First-principles data

Hf4Nb4InSn in Cmmm
functional: HSE12s
DOS near E_F (about ±0.2 eV): 0.691 states/eV per atom

Co2MnIn in Fm-3m
functional: DFT (r2SCAN)
lowest zone-center optical phonon frequency (negative if imaginary): 172.2 cm-1

CdSn4Te5 in I4
functional: DFT-PBEsol
DOS near E_F (about ±0.2 eV): 0.104 states/eV per atom
arithmetic mean of the Voigt and Reuss shear moduli: 24.13 GPa
Young's modulus (Voigt–Reuss–Hill average): 62.01 GPa
second-order elastic constant C11: 104.8 GPa
second-order elastic constant C12: 32.60 GPa
second-order elastic constant C13: 8.92 GPa

Ca4GeTe5 in I4/mmm
functional: DFT-PBEsol
enthalpy of formation: -1.32 eV atom⁻¹

LiTaIrAl in F-43m, +4.5% biaxial strain in the (001) plane, other dimensions held
functional: DFT (r2SCAN)
E_strain: 69.59 meV per atom
avg. in-plane stress (+ = tension): 15.56 GPa

Hf3Sb in Pm-3n, in the unit cell of Ti3Sb
functional: DFT (r2SCAN)
lowest zone-center optical phonon frequency (negative if imaginary): 105.6 cm-1

NaAgYInI6 in R3, (0001) biaxial strain, ε = +2%
functional: DFT (r2SCAN)
remark: without LO-TO splitting
highest-frequency Γ mode without LO–TO splitting: 153 cm-1

Ga2S2Se in Cc, (001) biaxial strain, ε = -1%
functional: mTASK
theoretical smallest valence-to-conduction band gap at the same k-point: 3.325 eV

SrTiNb2O8 in C2/m
functional: SevenNet-0 (machine-learned potential)
atomic volume: 16.5 A^3/atom

Cu5Mg in R32
functional: DFT-PBEsol
electron-phonon resistivity at 300 K: 4.2 μΩ cm

In2Ga2S3Se in Cm, +3% (100) biaxial strain, out-of-plane dimension fixed
functional: rVV10
remark: doubtful: the gap is so narrow that the bands may be crossed or inverted
theoretical smallest valence-to-conduction band gap at the same k-point: 0.175 eV

BaPtTeO6 in P312
functional: RPA@r2SCAN
enthalpy of formation: -1.55 eV atom⁻¹